Q: What does r2SCAN meta-GGA give for Ca3Pt3CuAs4 (Pmmm)?
A: The real part of the relative permittivity at 633 nm is 2.4 and the absorptive part ε2 of the complex permittivity for 633 nm light is 12.

Q: What does r2SCAN meta-GGA give for rhombohedral Mg2TlIn (R-3m, rhombohedral)?
A: The real part of the relative permittivity at 633 nm is -14 and the absorptive part ε2 of the complex permittivity for 633 nm light is 18.

Task: estimate the r2SCAN meta-GGA result for orthorhombic CrFe4 (Fmmm, orthorhombic).
Answer: real part of the relative permittivity at 633 nm -1.5 and absorptive part ε2 of the complex permittivity for 633 nm light 25

Task: estimate the r2SCAN meta-GGA result for PaCo2Ir (P4/mmm).
Answer: real part of the relative permittivity at 633 nm 19 and absorptive part ε2 of the complex permittivity for 633 nm light 21

Q: What does r2SCAN meta-GGA give for orthorhombic Sr2CuS3 (Immm, orthorhombic)?
A: The real part of the relative permittivity at 633 nm is 5.2 and the absorptive part ε2 of the complex permittivity for 633 nm light is 0.73.

Task: estimate the r2SCAN meta-GGA result for monoclinic CaScMg4 (C2/m, monoclinic).
Answer: real part of the relative permittivity at 633 nm -9.0 and absorptive part ε2 of the complex permittivity for 633 nm light 20

Q: What does r2SCAN meta-GGA give for V4C (I41/amd)?
A: The real part of the relative permittivity at 633 nm is 3.3 and the absorptive part ε2 of the complex permittivity for 633 nm light is 31.

Q: What does r2SCAN meta-GGA give for orthorhombic Mn3CP (Cmcm, orthorhombic)?
A: The real part of the relative permittivity at 633 nm is 1.3 and the absorptive part ε2 of the complex permittivity for 633 nm light is 22.

Task: estimate the r2SCAN meta-GGA result for orthorhombic Mg2Ga (Pnma, orthorhombic).
Answer: real part of the relative permittivity at 633 nm -24 and absorptive part ε2 of the complex permittivity for 633 nm light 44

Task: estimate the r2SCAN meta-GGA result for tetragonal YPt2Zn9 (I41/amd, tetragonal).
Answer: real part of the relative permittivity at 633 nm -8.3 and absorptive part ε2 of the complex permittivity for 633 nm light 24

Task: estimate the r2SCAN meta-GGA result for Nb4Rh5Ga (Pmmm).
Answer: real part of the relative permittivity at 633 nm -1.5 and absorptive part ε2 of the complex permittivity for 633 nm light 31

Task: estimate the r2SCAN meta-GGA result for Sc5ZnIn3 (P63/mcm).
Answer: real part of the relative permittivity at 633 nm -4.5 and absorptive part ε2 of the complex permittivity for 633 nm light 11

Q: What does r2SCAN meta-GGA give for orthorhombic LaCu5Ga2 (Immm, orthorhombic)?
A: The real part of the relative permittivity at 633 nm is -14 and the absorptive part ε2 of the complex permittivity for 633 nm light is 11.

Task: estimate the r2SCAN meta-GGA result for hexagonal MgIn2Ga6 (P6/mmm, hexagonal).
Answer: real part of the relative permittivity at 633 nm -42 and absorptive part ε2 of the complex permittivity for 633 nm light 15

Q: What does r2SCAN meta-GGA give for rhombohedral Ta2Ni3Si (R-3m, rhombohedral)?
A: The real part of the relative permittivity at 633 nm is -1.1 and the absorptive part ε2 of the complex permittivity for 633 nm light is 21.

Task: estimate the r2SCAN meta-GGA result for Zr6AgO (P-1).
Answer: real part of the relative permittivity at 633 nm -0.45 and absorptive part ε2 of the complex permittivity for 633 nm light 22

Q: What does r2SCAN meta-GGA give for monoclinic Pt2Cu3Zn4 (C2/m, monoclinic)?
A: The real part of the relative permittivity at 633 nm is -15 and the absorptive part ε2 of the complex permittivity for 633 nm light is 9.3.

Task: estimate the r2SCAN meta-GGA result for TiNi6Pd (P4/mmm).
Answer: real part of the relative permittivity at 633 nm -11 and absorptive part ε2 of the complex permittivity for 633 nm light 33

Task: estimate the r2SCAN meta-GGA result for tetragonal La2YMgCo (P4/mmm, tetragonal).
Answer: real part of the relative permittivity at 633 nm -6.0 and absorptive part ε2 of the complex permittivity for 633 nm light 15

Q: What does r2SCAN meta-GGA give for tetragonal Ca2Pd4BiSb3 (P-4m2, tetragonal)?
A: The real part of the relative permittivity at 633 nm is -7.6 and the absorptive part ε2 of the complex permittivity for 633 nm light is 7.6.

Task: estimate the r2SCAN+rVV10 result for monoclinic Y6BiSb5 (C2/m, monoclinic).
Answer: real part of the relative permittivity at 633 nm 8.6 and absorptive part ε2 of the complex permittivity for 633 nm light 12

Q: What does r2SCAN meta-GGA give for tetragonal Ti2MnIr2ZnAl2 (P-4m2, tetragonal)?
A: The real part of the relative permittivity at 633 nm is 20 and the absorptive part ε2 of the complex permittivity for 633 nm light is 22.

Q: What does r2SCAN+rVV10 give for tetragonal Ba2Ga (I4/mmm, tetragonal)?
A: The real part of the relative permittivity at 633 nm is -3.9 and the absorptive part ε2 of the complex permittivity for 633 nm light is 11.

Task: estimate the r2SCAN meta-GGA result for CrCoGe (P63/mmc).
Answer: real part of the relative permittivity at 633 nm 2.2 and absorptive part ε2 of the complex permittivity for 633 nm light 15